Computed values

reaction Ru(dmbd)* → Ru(CH3C(CH)C(CH2)CH3)* + H* on Ru/Si-terminated CsCl-type RuSi(110) precovered with 14.4 Si per nm², 0.97 nm² cell, dmbd: 2,3-dimethylbutadiene
functional: harmonic transition-state theory on RPBE//rev-vdW-DF2
remark: the barrier may be too high, as the path starts above the reactants' lowest state; the surface itself rearranges; the layer rearranges into a higher form than its reference, and a lower one may exist; the barrier may be too low, as DFT didn't follow the whole path
log10 of the forward rate constant in s⁻¹ (200 °C): -7.3
log10 of the forward rate constant in s⁻¹ (300 °C): -3.8
log10 of the forward rate constant in s⁻¹ (400 °C): -1.3